Computed values

amorphous-phase InGaZnO4, Zn atom (bonded to 4 O; 3.80 Å from the defect) at an O vacancy (charge 0; the missing O was bonded to 2 Ga and 1 Zn; nearest metals Ga at 1.6 Å, Ga at 1.6 Å, Zn at 2.0 Å, Zn at 3.8 Å and In at 3.8 Å) by r2SCAN (remark: not checked against measurements; a learned potential made the glass; with the core hole its sign may differ) => initial-state Zn 1s binding-energy shift (relative to its element's mean in the defect-free film) 0.08 eV, initial-state Zn 1s binding-energy shift (relative to the same atom without the defect) -0.07 eV